r2SCAN meta-GGA run on LuNi4P2 (P4_2/mnm) finished: E_f = -0.86 eV/atom
r²SCAN+rVV10 run on ThSnSe (P4/nmm) finished: E_f = -1.43 eV/atom
r²SCAN+rVV10 run on α-B (R-3m) finished: bulk elastic modulus = 217 GPa [experiment: B (phase not stated): bulk modulus 178 GPa (measurement temperature between 1 and 300 K)]
r²SCAN+U ΔSCF, scaled to measurement run on Sr8Ga16S31 (P1) finished: predicted lowest Ce³⁺ 4f → 5d excitation energy = 2.76 eV
r2SCAN meta-GGA run on BaNiZn2 (Cmcm), (112) surface, no spin finished: WF = 2.61 eV
r²SCAN+rVV10 run on Ge2SbTe4 (C2/m) finished: bulk elastic modulus = 40 GPa
r2SCAN meta-GGA run on Ti6Ga2C (P4/mmm), (201) surface finished: surface energy γ = 2.10 J m⁻²
a hydrogen-like model (on r²SCAN's band mass) run on chalcopyrite MgSiAs2 (I-42d), Ga on Mg's site (remark: a hydrogen-like estimate) finished: donor level below the CBM (HSE06) = 0.04 eV, ionisation energy of the defect's deepest level with respect to the nearer band edge (HSE06) = 0.04 eV
r²SCAN+rVV10 run on Hg2SiS4 (I-4) finished: calculated E_g = 1.58 eV
r2SCAN meta-GGA run on half-Heusler YAuSn (F-43m) finished: bulk elastic modulus = 89 GPa
r²SCAN+rVV10 run on La3AuCl3 (I4132) finished: theoretical density = 5.57 g/cm3, cohesive energy E_c = 4.77 eV/atom, density of states at the Fermi level = 0.85 per eV per atom
r2SCAN meta-GGA run on PrRh2Si2 (I4/mmm) (remark: 4f moments left out) finished: net spin moment = 0.00 μ_B/atom
DFT (PBEsol) run on ZrNi4In (F-43m) finished: E_f = -0.42 eV/atom
HSE06 hybrid DFT run on Pb8HfTi7O24 (Pm-3m) finished: E_f = -2.35 eV/atom
r2SCAN meta-GGA run on HfMnB3 (Cmcm), no spin finished: mean atomic volume = 9.2 Å³/atom
HSE06 hybrid DFT run on sodium lanthanum titanate (R3) finished: calculated E_g = 3.89 eV
r2SCAN meta-GGA run on LaZnAl (C2/m) finished: mean atomic volume = 23.1 Å³/atom
r²SCAN+rVV10 run on brannerite-type MnV2O6 (C2/m), (10-1) surface finished: E_ads of H2O (this calculation's functional) = -0.92 eV
r2SCAN meta-GGA run on SrRh (R-3m) (remark: the magnetic order is undecided) finished: maximum on-site magnetic moment = 0.65 Bohr magnetons, saturation magnetic polarisation J_s = 0.00 T, abs((N_↑ − N_↓)/(N_↑ + N_↓)) at E_F = 0.00 %, min(E_non-FM) − E_FM = -2 meV per magnetic atom
DFT (PBEsol) run on CaRhBi(100) surface (Pnma) finished: WF = 4.03 eV
py-sc-fermi, on r²SCAN's energies with HSE06's band edges run on Zn3V2O8 (Cmce) finished: E_C − E_F at 300 K = 1.34 eV, log₁₀ of the number of donor atoms incorporated in the lattice per cubic centimeter = 18.7
HSE06 hybrid DFT run on TmMoO4F (P2_1/c) finished: mean atomic volume = 13.5 Å³/atom
r2SCAN meta-GGA run on LaCoSb2 (P4/nmm) finished: theoretical density = 7.39 g/cm3, signed distance to the hull of all other phases (positive above) = 85 meV/atom, cohesive energy E_c = 4.17 eV/atom, density of states at the Fermi level = 0.42 per eV per atom
r2SCAN meta-GGA run on PbBiO(AsO4) (P-1) finished: E_f = -1.42 eV/atom